Simulation summary

pristine Ir(111), F atom (bonded to Ir of the surface) of reacted SF4 (split into F3S (on Ir) and F (on Ir)), at a coverage of 0.98/nm² by PBEsol ΔSCF on r²SCAN+rVV10 geometries (remark: not checked against measurements; other products may be lower) -> core-level shift (CLS) of F 1s, after addition of the surface's pre-adsorption work function, with respect to the mean over the distinct F atoms bound to S in the free SF₄ molecule -6.35 eV
amorphous SiO₂ with a surface OH density of 4.1 nm⁻², F atom (bonded to O of the surface) of reacted F2 (split into F (on Si) and FHO (with OH from the slab, with no bond to the surface)), at a coverage of 0.69/nm² by PBEsol ΔSCF on r²SCAN+rVV10 geometries (remark: not checked against measurements; one small patch, and a learned potential made the glass; the surface is metastable, as it has a lower form; other products may be lower; less sure, as electrons probably drifted into a level that the hole pulls down) -> F 1s binding energy shift relative to F bonded to F in gas-phase F₂ -4.25 eV
clean Ge(100)-p(2×2) with buckled dimers, F atom (bonded to Ge of the surface; one of 3 alike) of reacted ClF3 (split into Cl (on Ge) and 3 × F (on Ge)), at a coverage of 0.78/nm² by PBEsol ΔSCF on r²SCAN+rVV10 geometries (remark: not checked against measurements; other products may be lower) -> F 1s BE shift (ref. average of the inequivalent Cl-bonded F atoms in ClF₃ gas) -4.39 eV
monoclinic hafnium(IV) oxide [P2₁/c], S–F defect pair (S_O–Fᵢ), charge +1, on the O site with 3 Hf at 2.04 to 2.14 Å, atom: F with 3 Hf at 2.16 to 2.44 Å, 5 O at 2.36 to 2.75 Å and 1 S at 2.58 Å, part of the defect by HSE06 ΔSCF on r²SCAN geometries (remark: such values missed their lab check, which had only other elements) -> F 1s core-level binding energy shift relative to substitutional F on the O site in charge state +1 -1.36 eV
monoclinic ZrO2 [P21/c], F on O's site next to a vacancy of Zr, charge -3, on the O site with 3 Zr at 2.05 to 2.16 Å, atom: F with 2 Zr at 2.08 to 2.18 Å and 2 O at 2.52 to 2.69 Å, part of the defect by r²SCAN ΔSCF (remark: such values missed their lab check, which had only other elements) -> F 1s core-level binding energy shift relative to substitutional F on the O site in charge state +1 -1.84 eV, initial-state F 1s binding-energy shift with respect to the F_O defect with charge +1 -1.77 eV, final-state contribution to the F 1s core-level shift relative to F on the O site in charge state +1 -0.07 eV
(2×1)-reconstructed Si(100) surface with each dimer atom capped by one H, F atom (in F2Si; bonded to Si; one of 2 alike) of reacted SiF2 (inserted into a surface Si-Si bond), at a coverage of 0.85/nm² by PBEsol ΔSCF on r²SCAN+rVV10 geometries (remark: not checked against measurements; other products may be lower) -> EB(F 1s) − EB(F 1s, F bonded to Si in SiF₂ gas) -2.52 eV
clean (110)-oriented NiAl surface, F atom (in F3S; bonded to S; one of 3 alike) of reacted SF6 (split into F3S (on Ni) and 3 × F (on Al)), at a coverage of 1.08/nm² by RPBE ΔSCF on r²SCAN+rVV10 geometries (remark: not checked against measurements; other products may be lower) -> F 1s XPS chemical shift referenced to F bonded to S in the free SF₆ molecule after addition of the adsorbate-free surface's work function -3.81 eV
amorphous Al₂O₃ with a surface OH density of 7.2 nm⁻², F atom (bonded to C, and to Al of the surface) of intact adsorbed CH3F, at a coverage of 0.90/nm² by PBEsol ΔSCF on r²SCAN+rVV10 geometries (remark: not checked against measurements; one small patch, and a learned potential made the glass; the surface is metastable, as it has a lower form) -> EB(F 1s) − EB(F 1s, F bonded to C in CH₃F gas) 0.32 eV
amorphous InGaZnO₄ with a surface OH density of 6.9 nm⁻², F atom (bonded to C; one of 6 alike) of intact adsorbed hexafluoroacetylacetone (enol), at a coverage of 0.86/nm² by HSE06 ΔSCF on r²SCAN+rVV10 geometries (remark: not checked against measurements; one small patch, and a learned potential made the glass; the surface is metastable, as it has a lower form; at best metastable, as a reacted form is lower; a bond of the surface opens) -> F 1s BE shift (ref. C-bonded F in Hhfac gas, 1.35 Å from its non-H neighbor) -1.27 eV
pristine Ru(0001), F atom (bonded to Mo, and to Ru of the surface; F-Mo 2.10 Å, F-surface Ru 2.19 Å; one of 2 alike) of intact adsorbed MoF6, at a coverage of 0.99/nm² by PBEsol ΔSCF on r²SCAN+rVV10 geometries (remark: not checked against measurements; at best metastable, as a reacted form is lower) -> F 1s XPS chemical shift referenced to F bonded to Mo in the free MoF₆ molecule after addition of the adsorbate-free surface's work function -4.54 eV
bixbyite In2O3 [Ia-3], F on O's site next to a vacancy of In, charge -2, on the In site with 6 O at 2.18 Å, atom: F with 3 In at 2.15 to 2.35 Å and 2 O at 2.71 Å, part of the defect by PBEsol ΔSCF on r²SCAN geometries (remark: such values missed their lab check, which had only other elements) -> F 1s core-level binding energy shift relative to substitutional F on the O site in charge state +1 -1.46 eV
clean (110)-oriented RuAl surface, F atom (in F4W; bonded to W; one of 2 alike) of reacted WF6 (split into F4W (on Al and Ru) and 2 × F (on Al and Ru)), at a coverage of 1.00/nm² by r²SCAN ΔSCF on r²SCAN+rVV10 geometries (remark: not checked against measurements; other products may be lower) -> F 1s XPS chemical shift referenced to F bonded to W in the free WF₆ molecule after addition of the adsorbate-free surface's work function -3.97 eV, F 1s initial-state shift vs. W-bound F in WF₆(g), adsorbate-free surface work function added -1.29 eV, F 1s BE shift due to final-state effects, referenced to F bound to W in WF₆ vapor (WF of the adsorbate-free surface added to the BE) -2.68 eV
bare TiN(100), F atom (in C4F6; bonded to C; F-C 1.35 Å; one of 2 alike) of reacted octafluorocyclobutane (split into C4F6 (on Ti) and 2 × F (on Ti)), coverage 0.86 per nm² by r²SCAN ΔSCF on r²SCAN+rVV10 geometries (remark: not checked against measurements; other products may be lower; a charge-transfer final state, so the main line may lie higher) -> F 1s XPS chemical shift referenced to F bonded to C in the free C₄F₈ molecule after addition of the adsorbate-free surface's work function -3.15 eV, F 1s BE shift due to final-state effects, referenced to F bound to C in C₄F₈ vapor (WF of the adsorbate-free surface added to the BE) -2.08 eV
pristine Mo(110), F atom (bonded to 3 Mo of the surface; one of 2 alike) of reacted XeF2 (split into Xe (on Mo) and 2 × F (on Mo)), at a coverage of 0.89/nm² by RPBE ΔSCF on r²SCAN+rVV10 geometries (remark: not checked against measurements; other products may be lower) -> F 1s XPS chemical shift referenced to F bonded to Xe in the free XeF₂ molecule after addition of the adsorbate-free surface's work function -2.20 eV
gallium mononitride, F–F defect pair (F_N–F_N), charge +2, atom: F with 3 Ga at 2.03 to 2.11 Å, 1 N at 2.51 Å and 1 F at 2.53 Å, part of the defect by r²SCAN ΔSCF (remark: such values missed their lab check, which had only other elements) -> F 1s core-level binding energy shift relative to substitutional F on the N site in charge state +2 -0.94 eV, initial-state F 1s binding-energy shift with respect to the F_N defect with charge +2 -0.97 eV, final-state contribution to the F 1s core-level shift relative to F on the N site in charge state +2 0.03 eV
AlN(10-10), with one NH2 on each top Al and one H on each top N, F atom (in F5W; bonded to W) of the adsorbed product of the step N-H* + WF6 → N-WF5* + HF, coverage 1.08 per nm² by r²SCAN ΔSCF on r²SCAN+rVV10 geometries (remark: not checked against measurements; the product may have lower forms) -> EB(F 1s) − EB(F 1s, F bonded to W in WF₆ gas) -6.07 eV, F 1s initial-state shift vs. W-bound F in WF₆(g) -4.89 eV, F 1s BE shift due to final-state effects, referenced to F bound to W in WF₆ vapor -1.18 eV
bare β-Si3N4(0001), F atom (bonded to Si of the surface; one of 2 alike) of reacted WF6 (split into F4W (on N and Si) and 2 × F (on Si)), coverage 0.67 per nm² by HSE06 ΔSCF on r²SCAN+rVV10 geometries (remark: not checked against measurements; the surface is metastable, as it has a lower form; other products may be lower) -> EB(F 1s) − EB(F 1s, F bonded to W in WF₆ gas) -1.83 eV
4H-carborundum [P6₃mc], F–vacancy defect pair (F_C–V_C), 4H polytype, charge -1, on the C site with 4 Si at 1.89 Å, atom: F with 1 Si at 1.62 Å, part of the defect by PBEsol ΔSCF on r²SCAN geometries (remark: such values missed their lab check, which had only other elements) -> F 1s core-level binding energy shift relative to substitutional F on the C site in charge state +1 -1.98 eV
pristine Rh(111), F atom (in F5Mo; bonded to Mo, and to Rh of the surface; F-Mo 2.04 Å, F-surface Rh 2.23 Å; one of 2 alike) of the adsorbed product of the step MoF6 → MoF5* + F*, at a coverage of 1.01/nm² by r²SCAN ΔSCF on r²SCAN+rVV10 geometries (remark: not checked against measurements; the product may have lower forms) -> F 1s XPS chemical shift referenced to F bonded to Mo in the free MoF₆ molecule after addition of the adsorbate-free surface's work function -4.83 eV, F 1s initial-state shift vs. Mo-bound F in MoF₆(g), adsorbate-free surface work function added -1.98 eV, F 1s BE shift due to final-state effects, referenced to F bound to Mo in MoF₆ vapor (WF of the adsorbate-free surface added to the BE) -2.85 eV